Simulation summary

Formula; Space group; Case; Functional; Remark; Result
YRhPdIn; F-43m; Au substituting for Rh, 1 in 8; N12; -; density of electronic states g(E) within roughly 0.4 eV on either side of the Fermi level 0.610 states/eV per atom
Zr₂VS₄Te₂; #8; -; GAM; doubtful: it includes the strain energy of another functional's geometry; E_form -0.66 eV/atom
Al2B2P3Sb; R3m; (11-20) surface, 9.1 Å film; PET-OMat-S (machine-learned potential); -; E_surf 0.74 J m-2
PtZn3; Pmmn; (100) surface, 4.4 Å film; optB88-vdW; -; density of electronic states g(E) within roughly 0.2 eV on either side of the Fermi level 0.362 states/eV per atom
scandium selenide (Sc₅Se₄); #87; phosphorus atom occupying a selenium lattice site, 1 of 12 replaced; DFT-PBEsol; -; energy of substitution 0.28 eV
Ni₆Ag₂CoCu₃Sn₄; #8; -; DFT (r2SCAN); doubtful; V/N 14.0 A^3/atom
Y8As4PSe3; R-3m; neutral O interstitial, 32-atom cell; DFT (r2SCAN); -; largest atomic shift in the host crystal 0.299 Å
indium aluminum arsenide (InAl₅As₆); #5; (100)-oriented surface, 18.3 Å slab; DFT (r2SCAN); -; EA 4.20 eV
monoclinic FeAsO₄; #14; nickel atom occupying an iron lattice site, 1 of 8 replaced; hybrid DFT (HSE06); not the ground state; "calculated ε(lowest unoccupied) − ε(highest occupied) 1.901 eV; highest spin moment of any atom 4.101 μB"
CrIr intermetallic; #123; (110)-oriented surface, 13.1 Å slab; DFT-PBEsol; doubtful: the cells may be in different spin or electronic states, so their differences needn't come from the stated change; net magnetization 0.18 μB per atom
PdNi intermetallic; #12; (001)-oriented surface, 13.0 Å slab; DFT (r2SCAN); doubtful: it includes the strain energy of another functional's geometry; E_surf 1.83 J m-2
magnesium zirconium tantalum oxide (MgZrTa₂O₈); #3; phosphorus atom occupying an oxygen lattice site (site 2 of 4), 1 of 16 replaced; hybrid DFT (HSE06); doubtful: differences from other cells or methods may come from unequal k-meshes, smearings or other settings; highest spin moment of any atom 0.424 μB
Zn₂AlInN₂O₂; #7; -; DFT (r2SCAN); -; "crystal density 5.572 g/cm³; nearest-neighbor distance averaged over all atoms 1.933 Å; lattice constant a 5.349 Å; lattice constant b 6.526 Å; c-axis length 5.678 Å; β angle of the conventional unit cell 90.18 degrees"
Sc₂Sb₂Se₃Te₃; -; lead atom occupying an antimony lattice site (3-fold site) in a sheet, with 25% lead; v2-sregTM; doubtful; work function Φ 5.15 eV
francium platinum hydride (Fr₂PtH₄); #139; neutral hydrogen vacancy, 28-atom simulation cell, with respect to the elemental phases; DFT (r2SCAN); -; E_form 1.44 eV
zircon-type LuCrO₄; -; -; PBEsol+DMFT; -; "maximum long-time d-shell magnetic moment in the paramagnetic phase 0.932 μB; maximum instantaneous local moment of a d shell 1.805 μB; quasiparticle mass enhancement factor m*/m_b 2.064"
Y2Sb; P4/nmm; (100) surface, 11.0 Å film; r2SCAN+SOC; -; work function Φ 3.34 eV
B2 PdAl; -; zirconium atom occupying a palladium lattice site, 1 of 16 replaced; LDA+SOC; -; density of electronic states g(E) within roughly 0.4 eV on either side of the Fermi level 0.413 states/eV per atom
CaAuBi₂ intermetallic; #129; (101)-oriented surface, 12.6 Å slab; hybrid DFT (HSE06); doubtful: it includes the strain energy of another functional's geometry; E_surf 0.41 J m-2
SrNi2Zn3; P6/mmm; Ag substituting for Ni, 1 in 12; DFT (LDA); -; density of electronic states g(E) within roughly 0.4 eV on either side of the Fermi level 0.512 states/eV per atom
Hg₂SiTe₄; #121; (101)-oriented surface, 11.1 Å slab; hybrid DFT (HSE06); -; "nearest-neighbor distance averaged over all atoms 2.583 Å; distance between the top and bottom atomic planes of the slab 9.895 Å; shortest interatomic distance 2.469 Å"
strontium magnesium arsenide (SrMg₂As₂); #164; (101̄1)-oriented surface, 13.5 Å slab; hybrid DFT (HSE06); -; calculated VBM–CBM gap 2.06 eV
BaMg₂Au intermetallic; #160; (112̄0)-oriented surface, 7.2 Å slab; r2SCAN+SOC; -; calculated VBM–CBM gap 0.00 eV
calcium yttrium palladium germanide (CaYPd₅Ge₂); #123; neutral hydrogen interstitial, 36-site supercell; DFT (r2SCAN); -; density of electronic states g(E) within roughly 0.4 eV on either side of the Fermi level 0.427 states/eV per atom
Sn₄S₄Se₃Te; #6; -; HSE06+D3(BJ); -; density of electronic states g(E) within roughly 0.4 eV on either side of the Fermi level 0.042 states/eV per atom
potassium zinc arsenide (K₄ZnAs₂); #166; -; DFT-PBEsol; -; E_form -0.42 eV/atom
Sr₂H₂BrI; #99; neutral bromine self-interstitial, 24-site supercell; DFT (r2SCAN); -; "net magnetic moment of the simulation cell (spin only) 1 μB; highest spin moment of any atom 0.059 μB"
ZrTi4Ir; C2/m; -; DFT-PBEsol; -; K_0 138 GPa
Zr₃RhNi₂Ga₃ intermetallic; #189; -; MACE-MPA-0 (machine-learned potential); without LO-TO splitting; highest-frequency Γ mode without LO–TO splitting 219 cm-1
Ta₂Ni₂GeSi; #26; gallium atom occupying a silicon lattice site, 1 of 4 replaced; optPBE-vdW; doubtful: it includes the strain energy of another functional's geometry; energy of substitution 0.94 eV
Ruddlesden–Popper Sr3V2O7; I4/mmm; -; HSEsol; -; calculated VBM–CBM gap 0.00 eV
Ca₅In intermetallic; #2; -; DFT (r2SCAN); -; "crystal density 2.327 g/cm³; nearest-neighbor distance averaged over all atoms 3.417 Å; average nearest-neighbor distance around In (CN = 8) 3.389 Å"